DFT results

Ni(PF₃)₃ + PF₃ dissociation channel of the isolated Ni(PF₃)₄ molecule by r²SCAN-D4//ωB97X-D3(BJ) (remark: not checked against measurements) -> dissociation energy at 0 K 1.80 eV
Ru(0001) surface covered by disordered RuO₂ with 3.8 OH/nm² (Ru native-oxide model), reaction O-[C3H9Si]* + MoCl5 → O-MoCl4* + [C3H9Si]Cl at a full inhibitor layer of (dimethylamino)trimethylsilane (bound by SiMe3(NMe2) + H* → SiC3H9* + C2H7N; 2.5 per nm²), supercell area of 1.57 nm² by r²SCAN+rVV10 (remark: not checked against measurements; one patch of a glass that a learned potential made; other bonds change too) -> reaction energy before product desorption, relative to the separated reactants -1.89 eV, overall energy change of reaction from isolated reactants to isolated products -1.55 eV
near-interface oxygen vacancy in a-Al₂O₃/a-In₃GaZn₂O₈, within non-crystalline In₃GaZn₂O₈, 2.6 Å from interface no. 1 by HSE (remark: one site in one model; a metastable level; the glass itself may hold the carrier; this method missed its lab check) -> (+1/0) charge transition level above the VBM of amorphous In₃GaZn₂O₈ 2.02 eV
Ag_4/ML-WS₂ (ML = monolayer), most stable horizontal arrangement by r²SCAN+rVV10 -> shortest Ag-Ag distance in the cluster 2.62 angstrom, d_min to surface S 2.62 angstrom, Σq_Bader over the cluster atoms 0.35 e, Σm_Hirshfeld over the cluster atoms (spin only) 0.0 μ_B, E_adh, frozen free-cluster reference (positive = bound) 1.45 eV
amorphous SiO2 with 2.1 OSiMe3 and 2.1 OH per nm², C atom (in CH2O2; bonded to H and 2 O, and to C of the surface) of reacted HCOOH (turned into C2H5O2 (with CH3 from the slab, on Si)), coverage 0.69 per nm² by r²SCAN ΔSCF on r²SCAN+rVV10 geometries (remark: its lab check passed, but had no case like this; one small patch, and a learned potential made the glass; the surface is metastable, as it has a lower form; other products may be lower) -> C 1s binding energy (referenced to the vacuum level of the adsorbate-free surface, calibrated to one measured line) 292.65 eV
indium gallium zinc oxide [R3m, no. 160], As_Ga defect, Δμ_i = 0 for all elements, relative to the elemental phases by r²SCAN with HSE06 band edges (remark: not checked against measurements) -> E_form (E_F at midgap) 1.88 eV, favoured charge state with the Fermi energy at the middle of the band gap 2 e
fluorite ceria, C_Ce defect by HSE -> most positive stable charge 4 e, q_min (lowest stable charge state) 0.00 e
Ru [P63/mmc], off-center H on Ru's site by LAK + defect scattering theory -> orientationally averaged specific residual resistivity (dilute limit) 7.25 μΩ cm per at.%
oxidation of the Ge–H bond in Ge(OH)₃-H by HO₂⁻ in water, 3 extra explicit H2O, [etchant] = 1 M, multistep oxidation pathway by B3LYP-D4/C-PCM (remark: this method missed its lab check; ωB97M-V's barriers for Ge and SiGe are far above those from measured etch rates) -> Gibbs free energy increase at 25 °C between the two points that define the ωB97M-V barrier 75.1 kJ/mol
antipolar orthorhombic Pbca HfO₂ with a strontium cation fraction of 3.12% and a compensating oxygen-vacancy concentration of 1.56% of O sites, coherent with the (001) plane of the polar phase at -1% biaxial strain, in its own most stable orientation, one SQS supercell (Hf₃₁SrO₆₃) by r²SCAN (remark: not checked against measurements) -> pseudocubic short-axis length 4.985 angstrom, pseudocubic lattice parameter b_pc, with a_pc ≤ b_pc ≤ c_pc 5.115 angstrom, longest pseudocubic lattice constant 5.207 angstrom
amorphous Si2N2O, reaction Si-O + H2O → Si-OH + H-O of one molecule with one Si-O bond, at one 1.67 Å bond picked for a low product, with the attacked Si bonded to 2 O and 2 N, and the leaving O to 2 Si at an angle of 89° to the bond by transition-state theory on r²SCAN+rVV10 (remark: not checked against measurements; a learned potential made the glass; the highest of 2 saddles; no tunnelling or back reaction) -> log10 of the pre-exponential factor in s⁻¹ at 25 °C, including the zero-point contribution 14.9, log10 of the rate constant in s⁻¹ from the pre-reaction complex at 400 °C 4.3, log10 of the rate in s⁻¹, normalized per bond, at the equilibrium gas loading for 1 bar and 400 °C -5.2, log10 of the pre-exponential factor in s⁻¹ at 400 °C, including the zero-point contribution 14.0, log10 of the rate constant in s⁻¹ from the pre-reaction complex at 900 °C 8.2, log10 of the rate in s⁻¹, normalized per bond, at the equilibrium gas loading for 1 bar and 900 °C -0.8
gaseous methylsilane (SiH3Me), Si atom (bonded to 3 H and C), in the isolated-molecule limit by r²SCAN+rVV10 -> r(Si-H) 1.48 angstrom, r(Si-C) 1.87 angstrom
Rh(111) at zero adsorbate coverage, etch step CHF3(g) → CHF2 (on 1 Rh) + F (on 1 Rh) (CHF3 breaking its C-F bond), cell area 0.99 nm² by transition-state theory on r²SCAN+rVV10 (remark: not checked against measurements; a lower path may exist; r2SCAN+rVV10's magnetism here may be an artefact) -> log10 r (r in s⁻¹ per free site) from the gas phase at 1 Torr, 25 °C -23.5, log10 r (r in s⁻¹ per free site) from the gas phase at 1 Torr, 250 °C -11.9, log10 r (r in s⁻¹ per free site) from the gas phase at 1 Torr, 600 °C -5.4, log10 of the rate constant (s⁻¹) from the adsorbed state at 25 °C -17.9, log10 of the rate constant (s⁻¹) from the adsorbed state at 250 °C -4.5, log10 of the rate constant (s⁻¹) from the adsorbed state at 600 °C 2.7
thermal ALD cycle CoCl₂ → purge → Si₂H₆ → purge for CoSi₂ on the Si-terminated (111) surface of CoSi₂, doses: 10 Pa for 2 s then 100 Pa for 10 s, with 5 s purges by a mean-field microkinetic model on r²SCAN+rVV10//rev-vdW-DF2 (worse than guessing on published processes) (remark: this model missed its lab check; growth from the precursor alone may be false; some by-products' volatility is assumed; saturation is unsure, as dense layers rebuild the surface; self-limited growth, off the film's composition, with solid CoCl2 favoured) -> net growth per cycle (GPC) of Co at 100 °C 3.5 atoms/nm², net growth per cycle (GPC) of Si at 100 °C 1.0 atoms/nm²
addition of one C₃H₃N₂⁻ ligand to [Ag(H₂O)₅]⁺ in water to form neutral [Ag(C₃H₄N₂)(OH)] with loss of 4 H₂O, ligand, in any protonation state: imidazole by LC-ωPBE-D3(BJ)/SMD//B3LYP-D4 with no outer waters (remark: the same calculation in ωB97M-V/SMD missed its lab check; the method's mean absolute error on like measurements is 8.8 log units; a structure keeps a stray imaginary mode) -> binding constant expressed as log10 K at 25 °C 18.0
SrAg₂Si₂ [I4/mmm, no. 139] by r²SCAN + SOC (remark: not checked against measurements) -> ħ²ω_p² (Drude, E ∥ a) 25.1 eV², (ħω_p,c)² 35.7 eV²
ZnCl₂(100) (δ polymorph), reaction Zn* + 2 Cl* + 2 NMe3(g) → Zn vacancy + ZnCl2(NMe3)2(g) at a top Zn atom (originally bonded to 4 Cl), cell area 1.82 nm² by r²SCAN+rVV10 (remark: not checked against measurements) -> ΔE_rxn per atom removed (overall reaction) 0.35 eV
amorphous HfO2 with 6.7 OH per nm², reaction Hf(NEtMe)4 → HfC12H32N4(H)* (in which the surface's O-H bond parts, with what it took from the surface in brackets; Hf(NEtMe)4 = tetrakis(ethylmethylamido)hafnium) at a full inhibitor layer of trimethoxy(propyl)silane (bound by Si(nPr)(OMe)3 + H* → SiC5H13O2* + CH4O; 2.5 per nm²), less one molecule per cell,, 1.19 nm² cell by HSE06-D3(BJ)//r²SCAN+rVV10 (remark: not checked against measurements; one patch of a glass that a learned potential made) -> transition-state level, with the zero of energy at the separated reactants -0.56 eV, increase in TS energy caused by the inhibitor, relative to the uninhibited surface, each at its best site 1.19 eV, reaction energy before product desorption, relative to the separated reactants -0.80 eV
gas-phase reaction TaF4(OEt) → TaHF4 + MeCHO by CCSD(T)//PBE0-D3(BJ) (remark: not checked against measurements) -> reaction enthalpy change, ΔH_rxn (298 K) 235.2 kJ/mol
gas-phase dissociative electron attachment e⁻ + AlMe2(nPr) → AlMe(nPr)⁻ + CH3 by PBE0-D3(BJ)//ωB97X-D3(BJ) (remark: not checked against measurements) -> thermochemical threshold at 0 K 2.53 eV
EtOH adsorbed on bare Si(100), with buckled dimers (p(2×2)), associative (non-dissociative) adsorption at 0.85 nm⁻² by ωB97M-V//r²SCAN+rVV10 (remark: the same calculation in r2SCAN+rVV10 missed its lab check) -> electronic adsorption energy ΔE_ads, exothermic negative -1.44 eV
aqueous oxidation of the Ge-H bond of GeH(GeH3)2-H (a cluster model of germanium) by H2O2 with HF, 3 additional explicit water molecules, 1 M preassociated etchant, single-step oxidation by ωB97M-V/SMD//B3LYP-D4 (remark: this method missed its lab check; probably too high, as this functional overestimates saddles with a long O-O bond) -> Gibbs energy of the transition state relative to the separated reactants (Ge-O forms, H-O forms, Ge-H breaks, O-O breaks and H transfer, 25 °C) 145.9 kJ/mol
a-Al₂O₃ with a surface OH coverage of 7.2 per nm², reaction [C4H10O3P]* + Mo(CO)6 → [C4H10O3P]Mo(CO)5* + CO at a full inhibitor layer of butylphosphonic acid (bound by BuPO3H2 + OH* → PC4H10O3* + H2O; 5.4 per nm²), less one molecule per cell,, 1.11 nm² periodic slab, gas held at 10 Pa by transition-state theory on r²SCAN+rVV10 (remark: not checked against measurements; no saddle was found; one patch of a glass that a learned potential made; the products lie above the transition state; the reference layer relaxed to a lower form; the slab has a lower form; with estimated vibrations) -> base-10 logarithm of the reactive sticking coefficient, 250 °C -16.4
B-doped wurtzite Al₀.₆₇Sc₀.₃₃N with B on 8.33% of cation sites, (0001) thin film under -2% biaxial strain, one quasirandom Al₂₈Sc₁₆B₄N₄₈ supercell, monodomain state by DFT-LDA (remark: the same calculation in r2SCAN+rVV10 missed its lab check) -> piezoelectric modulus d33,f of a laterally clamped film along the surface normal 7.63 pm/V